At the r2SCAN-D4/SMD//B3LYP-D4 level, NH<sub>2</sub>O⁻-induced splitting of SiH(GeH<sub>3</sub>)<sub>2</sub>-GeH<sub>3</sub> (SiGe model cluster) at its Si–Ge bond under aqueous conditions (3 additional explicit H₂O, etchant at 1 mol L⁻¹, associative reaction path) (remark: this method missed its lab check; the change with temperature is unreliable; ωB97M-V's barriers for Ge and SiGe are far above those from measured etch rates) shows a log10 of the Eyring rate per bond in s⁻¹ (80 °C, 1 mol/L of etchant) of 2.4. At the r2SCAN+rVV10 level, the ligand transfer F* + AlCl3 → Cl* + AlFCl2, which hands Cl to a top Si atom (originally bonded to 3 O and 1 F) on amorphous SiO2 with 4.1 F per nm² (1.45 nm² cell) (remark: one patch of a glass that a learned potential made; the surface is metastable, as it has a lower form) shows a length of the new Cl-Si bond in the product of 2.01 Å. According to r2SCAN, a-In-Ga-Zn-O (In:Ga:Zn = 1:3:2) containing an F_i defect (Q = -1, fluoride ion, CN = 2, F–Ga/F–In distances 2.00/2.24 Å) (remark: a learned potential made the glass) has a highest harmonic wavenumber of the defect's atoms, with the host held of 351 cm-1 and a Bader charge of that F of -0.80 e. At the rev-vdW-DF2 level, the band of the rock of CH3 bonded to N (mixed with the antisymmetric N-C stretch of CH3 bonded to N; the 2nd highest in wavenumber of 3 such; 6 modes per cell) at the reacting site after the step Ti(NMe2)4 → Ti(NMe2)3* + NMe2* on clean Ir(111) (computational cell 1.0 nm² in area) (remark: such values missed their lab check in r2SCAN+rVV10; the product may have lower forms) shows a harmonic wavenumber (intensity-weighted mean) of 1106 cm-1. According to LC-ωPBE, a near-interface Si dangling bond (two O and one Ge back-bonds) at SiO<sub>2</sub>/Ge(001) (1.1 Å into the amorphous SiO2 from interface 2, total charge 0, reaction: Si• + NH3 → Si-NH2 + H) (remark: one path at one site in one model; the bonds that change differ from those named; the released atom ends up bonded, not free; an end point may not be fully relaxed; the path dips below its end; the products have a lower arrangement; not checked against measurements) has an energy of the final state relative to the neutral dangling bond alone and NH3 in the gas of 0.02 eV. At the HSE06 level, silver at an interstitial site in bromellite (BeO) shows a distance from the Ag atom to its nearest neighbour, O (charge +3) of 1.84 Å, a distance from the Ag atom to its nearest neighbour, O (charge +2) of 1.90 Å and a distance from the Ag atom to its nearest neighbour, O (charge +1) of 1.98 Å. According to harmonic transition-state theory on r2SCAN+rVV10//rev-vdW-DF2, the reaction N2H4* → 2 NH2* on Ru(0001) precovered with 2.0 tmm per nm² (1.02 nm² cell, tmm: trimethylenemethane) (remark: the same calculation in rev-vdW-DF2 missed its lab check on clean surfaces' barriers) has a log10 of the forward rate constant in s⁻¹ (200 °C) of 9.9, a log10 of the forward rate constant in s⁻¹ (300 °C) of 10.5, a log10 of the forward rate constant in s⁻¹ (400 °C) of 10.9 and a log10 of the backward rate constant in s⁻¹ (300 °C, per site at unit coverages) of -7.7. At the r2SCAN+rVV10 level, a single niobium adatom supported on monolayer ZrS<sub>2</sub> in the 1T phase shows a distance to the nearest S atom (at its lowest site) of 2.36 Å, a height above the clean surface's outermost atom (at its lowest site) of 0.85 Å, a Bader charge (at its lowest site) of 1.10 e and a magnitude of its Hirshfeld spin moment (at its lowest site) of 0.57 μB. According to HSE06 + transition-state theory with a kT/h prefactor, a Ga dangling bond (backed by three As) near the interface of Al2O3 on In0.5Ga0.5As(110) (1.2 Å into the In0.5Ga0.5As from interface 1, the upper (110) face of In0.5Ga0.5As against Al2O3, total charge 0, reaction: Ga-H → bare Ga + H in a nearby bond) (remark: one path at one site in one model; the bonds that change differ from those named; an end point may not be fully relaxed; not checked against measurements) has a log10 of the zero-point-corrected forward rate per second (at 125 °C) of -5.9, a log10 of the zero-point-corrected forward rate per second (at 400 °C) of 2.0, a log10 of the zero-point-corrected reverse rate per second (at 125 °C) of 7.6 and a log10 of the zero-point-corrected reverse rate per second (at 400 °C) of 10.0. At the optB88-vdW on rev-vdW-DF2 geometries level, an ordered monolayer of the thiol C11H24S (R-SH → RS* + H*, R = undecyl, H* on a surface anion) on bare wurtzite ZnO(10-10) (4.47 molecules per nm², 3 per cell) (remark: this kind of calculation missed its lab check; such changes were mostly too negative) shows a change in work function on coating (the step in the vacuum level, with no band bending) of -0.83 eV. At the HISS level, V_As near the Al<sub>0.25</sub>Ga<sub>0.75</sub>As/GaAs(001) interface, with the Al<sub>0.25</sub>Ga<sub>0.75</sub>As pseudomorphic (z = 5.0 Å into Al<sub>0.25</sub>Ga<sub>0.75</sub>As, with z = 0 at interface 1, site surrounded by 1 Al and 3 Ga nearest neighbours) (remark: one site in one model; includes a wider rearrangement of the stack; the same calculation in HSE06 missed its lab check) shows an effective correlation energy U (charge +1) of 1.02 eV and an effective correlation energy U (charge 0) of -0.04 eV. At the HSE06 level, C_O near the a-Al<sub>2</sub>O<sub>3</sub>/a-InGaZn<sub>4</sub>O<sub>7</sub> interface (a-InGaZn<sub>4</sub>O<sub>7</sub> side of interface 1, d = 6.6 Å) (remark: one site in one model; shallow levels aren't counted; a nearby site is lower; a lower state of another sort isn't counted; includes a wider rearrangement of the stack) shows a stable charge with the Fermi level at the VBM of amorphous InGaZn4O7 of 6 e and a stable charge with the Fermi level at the CBM of amorphous InGaZn4O7 of 2 e. According to RPBE//r2SCAN+rVV10, the etch step (*N)2SiF2 + HCl(g) → (*N)SiClF2 + *NH (HCl breaking the Si-N back bond; once the site has reacted with 1 HF) on amorphous Si3N4 with 4.3 NH2 and 4.3 NH per nm² (at the Si that starts bonded to F at 1.59, F at 1.60, N at 1.71 and N at 1.73 Å, whose 1.71 Å bond breaks, 1.16 nm² cell) (remark: r2SCAN+rVV10 missed its lab check on barriers; a higher saddle may lie on the way; its edge-sharing tetrahedra may be unusually reactive; one patch of a glass that a learned potential made; one site of one small amorphous model; the saddle covers only a later part of the step; the saddle may be that of another motion; the surface is metastable, as it has a lower form) has a transition-state energy (relative to the separated reactants) of 1.06 eV. At the RPBE//rev-vdW-DF2 level, the reaction AlH(CH3)* → AlH* + CH3* on Al/Ru-terminated RuAl(110) shows an activation barrier from the adsorbed reactant of 1.87 eV. At the LDA + Landauer transport level, the L10 TiAl(101) / 2.9 O atoms per nm² / L10 TiAl(101) junction (sequence from the lowest layer up, close-packed rows parallel, top and bottom leads aligned) (remark: the same calculation in r2SCAN missed its lab check on sharp joins of pure metals; an idealized interface; its magnetic state is unsure) shows a specific resistance of 1.69 fΩ m², a mean electron reflection probability of 59.5 % and a Landauer conductance per area of 0.3529 ×10¹⁵ S/m². According to ωB97X-D3(BJ), the protonolysis channel of the gas-phase WF<sub>6</sub> + CH<sub>3</sub>C(O)OH reaction leading to W(CH<sub>3</sub>C(O)O)F<sub>5</sub> + HF has a W-F distance (reacting bond in the first reactant) of 1.84 Å, a W-F Mayer bond order (reacting bond in the first reactant) of 1.09, a Hirshfeld charge on the W in the first reactant of 0.99 e, a H-O distance (reacting bond in the second reactant) of 0.97 Å and a H-O Mayer bond order (reacting bond in the second reactant) of 0.95. According to PBEsol, N diffusion within the Σ5 symmetric tilt grain boundary with (210) boundary plane and [001] tilt axis in fcc Ag (remark: the same calculation in r2SCAN missed its lab check) has a migration barrier of the interstitial N (along [001]) of 0.27 eV and a migration barrier of the interstitial N (along [1-20]) of 0.42 eV. According to PBEsol + harmonic transition-state theory on rescaled r2SCAN geometries and vibrations, Ar<sub>i</sub> migration in IrSi (Pnma) (fast direction [010], Ar kicking out Si, p_Ar = 1 bar, dilute-solution limit without compound formation) (remark: not checked against measurements; the small cell strains the interstitial, raising its energy; the small cell strains the saddle, raising its energy; one saddle of the network is mostly a move of host atoms, with an assumed prefactor; a lower path may have been missed) has a log10 of the permeability in atoms/(m s) (100 °C) of -120.7, a log10 of the permeability in atoms/(m s) (400 °C) of -60.4 and a log10 of the permeability in atoms/(m s) (800 °C) of -32.4. At the HSE06 level, a vacancy–silicon defect pair (V<sub>In</sub>–Si<sub>Ga</sub>) in InGaZnO<sub>4</sub> (P2/m) (with cation order, In site, 6×O, ⟨d⟩ = 2.19 Å, m = 1 μB (q = +1), 2 μB (q = 0), metastable structures for q = +1 and q = 0) (remark: the same atoms are lower as another defect; may be a broken-symmetry spin state; one charge is never the lowest (negative U); depends on the cell's size; such energies were too low in their lab check) shows a vertical emission energy if radiative (electron capture at charge +1) of 2.27 eV and a vertical photoionization energy (hole release from charge +1) of 0.74 eV. At the r2SCAN+rVV10 on rev-vdW-DF2 geometries level, an ordered monolayer of the carboxylic acid C5H10O2 (R-COOH → RCOO* + ½ H2, R = butyl) on clean Nb(110) (surface density 3.72 molecules per nm², 2 in each cell) (remark: this kind of calculation missed its lab check; such changes were mostly too negative; a carboxylate has bent over, and binds through its carbon too) shows a change in work function on coating of -1.18 eV. At the r2SCAN level, an O atom (bonded to 3 Ga and 1 Zn; 3.33 Å from the defect) at an O vacancy holding one H (charge -1; as H on metal; the missing O was bonded to 1 Ga and 3 Zn; nearest metals Zn at 1.7 Å, Ga at 1.7 Å, Zn at 1.8 Å, Zn at 2.1 Å and Zn at 3.7 Å) in amorphous Ga-Zn oxide (Ga:Zn = 1:1) (remark: not checked against measurements; a learned potential made the glass; it may ionize in a larger cell; metals trap two of the electrons; without the cell's charged background, about 0.2 eV higher per unit of positive charge; with the core hole its sign may differ) shows an initial-state O 1s binding-energy shift (relative to its element's mean in the defect-free film) of -0.33 eV and an initial-state O 1s binding-energy shift (relative to the same atom without the defect) of -0.18 eV. According to r2SCAN on HSE06 geometries, a lanthanum–hafnium defect pair (La<sub>Al</sub>–Hf<sub>Al</sub>) in α-Al<sub>2</sub>O<sub>3</sub> (R-3c) (charge +2, spin 1/2, about C1 symmetry, nucleus: O with 3 Al at 1.87 to 1.94 Å, 1 O at 2.08 Å and 1 La at 2.21 Å, 2.08 Å from the atom with the most spin) has a quadrupole coupling eQVzz/h of ¹⁷O of -4.88 MHz and a net spin on the atom (in its Voronoi cell) of 0.346 electrons. According to r2SCAN molecular dynamics, the Al PKA in AlSb (F-43m) (struck atom bonded to 4 Sb, 11.9 eV transferred, single event, 144 atoms per cell, 0 K, initial momentum ~3° off [110] and 38° off the direction to a bonded atom, Al lying 4.4 Å downrange at a lateral offset of 0.2 Å) has a potential energy over the perfect crystal's (at 3.67 fs) of 0.46 eV, a potential energy over the perfect crystal's (at 4.92 fs) of 0.82 eV, a potential energy over the perfect crystal's (at 7.47 fs) of 1.85 eV, a potential energy over the perfect crystal's (at 11.6 fs) of 3.83 eV, a potential energy over the perfect crystal's (at 16.24 fs) of 4.63 eV and a potential energy over the perfect crystal's (at 24.18 fs) of 3.17 eV. According to LAK on r2SCAN geometries, heavily doped InGaZnO<sub>4</sub> (R3m) in which 1.4×10²¹ cerium atoms per cm³ replace 11.1% of the indium atoms (crystalline, Ga and Zn in distinct layers, ordered neutral dopants, lattice constants fixed at pristine r2SCAN values, SOC neglected) (remark: not checked against measurements; dopant states pin the Fermi level, so the carrier count is an estimate) has a Fermi level above the conduction band edge (undoped host with as many electrons in rigid bands) of 0.702 eV and a density of states at the Fermi level (undoped host with as many electrons in rigid bands) of 1.1e+21 per eV per cm³. At the r2SCAN level, an O atom (bonded to 2 In and 2 Zn; 2.89 Å from the defect) at an O vacancy (charge +2; the missing O was bonded to 2 In and 2 Zn; nearest metals In at 2.4 Å, In at 2.7 Å, Zn at 2.7 Å, Zn at 2.7 Å and Zn at 2.7 Å) in amorphous In-Zn oxide (In:Zn = 1:1) (remark: such values missed their lab check; a learned potential made the glass; the sign means little, as η is near 1) shows a quadrupole coupling C_Q of ¹⁷O of -2.09 MHz and a field-gradient asymmetry η of 0.95. According to ωB97M-V//r2SCAN+rVV10, the reaction Y* + 3 F* + Hhfac(g) → YF2(hfac)(g) + HF(g) at the added Y atom (originally bonded to 6 F) on YF<sub>3</sub>(010) with a single extra YF<sub>3</sub> formula unit (periodic surface cell, 1.66 nm² in area) (remark: r2SCAN+rVV10 missed its lab check on which materials etch) has an overall reaction energy per atom removed of 2.57 eV. According to rev-vdW-DF2, MoO<sub>2</sub>I<sub>2</sub>* dissociation to MoO<sub>2</sub>I* + I* on CO/Mo(110) with 10.7 CO species/nm² (slab area 1.12 × 10⁻¹⁴ cm² per cell) (remark: the barrier may be too high, as the path starts above the reactants' lowest state; the saddle has no imaginary mode on a rigid slab; the layer rearranges into a higher form than its reference, and a lower one may exist) has a Mo-I distance in the transition state (breaking bond) of 3.56 Å, a net Bader charge on the adsorbate in the transition state of -0.78 e and a zero-point correction to the forward barrier of 0.00 eV. According to rev-vdW-DF2, the reaction Ni(CH2CHCH2)2* → Ni(CH2CHCH2)(CH2CHCH)* + H* on Ni-terminated δ-Ni2Si(100) (axes b < a < c) precovered with 5.7 Cl per nm² (1.05 nm² cell) has a C-H distance in the transition state (breaking bond) of 2.42 Å, a magnitude of the transition state's imaginary frequency (rigid slab) of 311 cm-1, a net Bader charge on the adsorbate in the transition state of -0.25 e and a zero-point correction to the forward barrier of -0.15 eV. At the rev-vdW-DF2 level, an ordered monolayer of the phosphonic acid C10H6F17O3P (R-PO(OH)2 → RPO3H* + H*, R = 1H,1H,2H,2H-perfluorodecyl, H* on a surface anion) on bare tetragonal SrTiO3(001), TiO2-ended (surface density 3.3 molecules per nm², 1 in each cell) (remark: this kind of calculation missed its lab check) shows a monolayer thickness (from the uncoated surface's top atom to the molecules', not counting H) of 14.6 Å. According to HSE06 ΔSCF on r2SCAN+rVV10 geometries, a P atom (bonded to 3 O and C) of intact adsorbed BuPO3H2 on hydroxylated anatase TiO<sub>2</sub>(001) at a terminal OH coverage of 4.7 nm⁻² (adsorption density 0.78 nm⁻²) (remark: not checked against measurements; the real surface's full reconstruction is left out) has a core-level P 2p3/2 binding-energy shift (relative to P bonded to 3 O and C in gaseous BuPO3H2) of -0.04 eV. At the PBE0-D3(BJ)/SMD//B3LYP-D4 level, the aqueous cleavage of the Si-N bond of SiH(OH)2-NHSiH3 (a cluster model of silicon nitride) by F⁻ with NH4⁺ (3 further explicit waters, etchant at 1 mol/L, its parts already together, associative path) (remark: this method missed its lab check) shows a Gibbs energy of the reactant complex relative to the separated reactants (25 °C) of 10.8 kJ/mol, a Gibbs energy of the first transition state relative to the separated reactants (Si-F forms, 25 °C) of 38.7 kJ/mol, a Gibbs energy of the first intermediate relative to the separated reactants (adduct, 25 °C) of 29.1 kJ/mol, a Gibbs energy of the second transition state relative to the separated reactants (H transfer, 25 °C) of 50.2 kJ/mol, a Gibbs energy of the second intermediate relative to the separated reactants (adduct, 25 °C) of 16.2 kJ/mol and a Gibbs energy of the third transition state relative to the separated reactants (Si-N breaks and H transfer, 25 °C) of 16.1 kJ/mol. At the LAK on r2SCAN geometries level, an O atom (bonded to 2 Ga and 1 Zn; 3.38 Å from the defect) at interstitial H (charge +1; as a hydroxyl; nearest metals Ga at 2.3 Å, Ga at 2.4 Å, Ga at 2.7 Å, Ga at 2.9 Å and Ga at 3.0 Å) in amorphous GaZnO_x (Ga/Zn = 5/1) (remark: such values missed their lab check; a learned potential made the glass; the sign means little, as η is near 1) shows a quadrupole coupling C_Q of ¹⁷O of -4.53 MHz.